BSCl [Amm2]
functional: rev-vdW-DF2
net magnetic moment μ: 0.00 μ_B/atom

DyRh4Tl3 [Im-3m]
functional: r²SCAN
volume per atom: 17.9 Å³ per atom

ZnBe2CrN4 [No. 31]
functional: r²SCAN+rVV10
calculated smallest direct gap: 1.75 eV

NdTl2 [Imma]
functional: PBE
volume per atom: 29.4 Å³ per atom

Ag3BiS3 [No. 13]
functional: r²SCAN+rVV10
calculated band-gap energy: 0.49 eV

cadmium sulphate [No. 148]
functional: HSE06
calculated smallest direct gap: 4.56 eV

CdFeO3 [No. 8]
functional: r²SCAN
ρ_calc: 6.85 g/cm3
atomization energy per atom: 4.19 eV/atom

Li2NbV3O8 [No. 212], element: Li
functional: r²SCAN+U
maximum strain on full Li insertion: 1.2 %
V_avg for Li intercalation: 0.98 V
gravimetric capacity when filled with Li: 17 mAh/g